Calculated properties

r²SCAN+rVV10 run on cubic TaC(100)/α2-Ti3Al(10-10) junction finished: work of separation per unit area = 3.40 J/m², closest atomic contact across the interface = 2.06 Å, contact potential difference = 0.10 eV
r2SCAN run on crystalline W3Al/a-Al2O3 gate stack, with 4.5 O/nm² at the interface (remark: a learned potential made the glass; this method failed its lab check) finished: effective work function = 4.551 eV
r²SCAN+rVV10 with HSE06 band edges run on NbN(100)/MoSSe monolayer (Se side down) contact (remark: this method failed a lab check: a barrier's change between two contacts, against spectra) finished: Schottky barrier height for electrons = 0.352 eV, Schottky barrier height for holes = 1.595 eV
r²SCAN with HSE06 band edges run on LaRu2 on CdZnTe2(001) (remark: this method failed its lab check) finished: Schottky barrier height for electrons = 0.04 eV, Schottky barrier height for holes = 1.44 eV
r²SCAN+rVV10 with HSE06 band edges run on HfTe2/MoSe2 monolayer contact (remark: this method failed a lab check: a barrier's change between two contacts, against spectra) finished: Schottky barrier height for electrons = 1.043 eV, Schottky barrier height for holes = 0.762 eV
r2SCAN run on oxygen on an interstitial interface site of a TiN(001) film on Si(001), 0.67×10¹⁴ cm⁻² (remark: an idealized interface; this method failed its lab check) finished: ΔSBH for electrons (doped − undoped) = 0.00 eV
r²SCAN+rVV10 with HSE06 band edges run on WC-type ZrTe(11-20) on rhombohedral AgInO2(11-20) (remark: this method failed a lab check: a barrier's change between two metals on one substrate) finished: Schottky barrier height for electrons = -0.10 eV, Schottky barrier height for holes = 1.72 eV
r²SCAN+rVV10 run on tetragonal Sn(100)/hexagonal CdS(11-20) junction finished: closest atomic contact across the interface = 2.65 Å, dipole-induced potential shift at the interface = -0.61 eV
a dielectric-dependent hybrid + SOC run on LaInO3/SrZr0.75Ti0.25O3 on LaInO3(001) finished: Ev(LaInO3) - Ev(SrZr0.75Ti0.25O3) = 0.395 eV, calculated energy gap of LaInO3 = 4.780 eV, calculated energy gap of SrZr0.75Ti0.25O3 = 4.617 eV
r²SCAN+rVV10 run on I41/amd Mg2NF(001) on P4mm BaTiO3(100) finished: work of separation per unit area = 2.72 J/m², closest atomic contact across the interface = 1.98 Å, dipole-induced potential shift at the interface = -2.27 eV
r²SCAN+rVV10 run on Ir(001) on top of TiO2(110) (brookite type) finished: interface spacing = 1.92 Å
r²SCAN+rVV10 with HSE06 band edges run on orthorhombic SrHfO3(001) covered by tetragonal HgCdTe2(100) [zincblende (110)] finished: Ev(HgCdTe2) - Ev(SrHfO3) = 2.86 eV, Ec(HgCdTe2) - Ec(SrHfO3) = -2.45 eV
r²SCAN with HSE06 band edges run on TaSi2/Si(001) interface, with F segregated at the interface (remark: this method failed its lab check) finished: Schottky barrier height for electrons = 0.51 eV, Schottky barrier height for holes = 0.60 eV
r²SCAN+rVV10 run on P63/mmc Zr(0001) on Pm-3m FeCo(110) finished: work of separation per unit area = 4.34 J/m², closest atomic contact across the interface = 2.49 Å, contact potential difference = -0.63 eV
r²SCAN with HSE06 band edges run on Mo3Si/Si(111) interface, with F segregated at the interface (remark: this method failed its lab check) finished: Schottky barrier height for electrons = 0.57 eV, Schottky barrier height for holes = 0.55 eV
r²SCAN+rVV10 run on R3m MoS2(0001) on Pc Ag2ZnSiS4(010) finished: work of separation per unit area = 0.29 J/m², closest atomic contact across the interface = 3.14 Å, dipole-induced potential shift at the interface = -0.03 eV